r2SCAN run on SrLaScTiO6 [Pc], spin polarization neglected finished: enthalpy of formation = -3.6 eV per atom
r2SCAN run on ScCu2Zn9 [I41/amd] finished: enthalpy of formation = -0.2 eV per atom